Formula & Case & Functional & Remark & e33 [C/m²] \\
\hline
polar o-Hf$_{0.5}$Zr$_{0.5}$O$_{2}$ with 6.25% of the cations replaced by Ag and 4.69% of the O sites left vacant as compensation & fully relaxed, one Hf$_{15}$Zr$_{15}$Ag$_{2}$O$_{61}$ special quasirandom structure (SQS), single-domain, x_1 along the long axis and x_3 along P, with P referenced to fluorite & HSE06 & not checked against measurements; functionals disagree widely & -0.33 \\